Simulation summary

GFN1-xTB (tight binding) gives SnGe in F-43m a V/N of 28.3 Å3/atom.
SCAN gives CuNiCo4 in P3m1 a V/N of 10.6 Å3/atom.
DFT (r2SCAN) predicts that AlNiPdHf in P-6m2 has a V/N of 15.5 Å3/atom.
MACE-MPA-0 (machine-learned potential) gives Nb2TaSi2 in P4/mbm ((110) in-plane biaxial strain of +1.6%) a V/N of 16.0 Å3/atom.
r²SCAN+rVV10 predicts that Ir3Pt4Cu in P4/mmm has a V/N of 14.3 Å3/atom.
SevenNet-0 (machine-learned potential) gives Ti5BSn3 in P6_3/mcm a V/N of 17.3 Å3/atom.
rev-vdW-DF2 predicts that PtNO2F6 in Cmmm has a V/N of 12.9 Å3/atom.
r²SCAN+D4 gives ordered In0.4Ga0.6P in Imm2 ((100) in-plane biaxial strain of +0.8%) a V/N of 22.3 Å3/atom.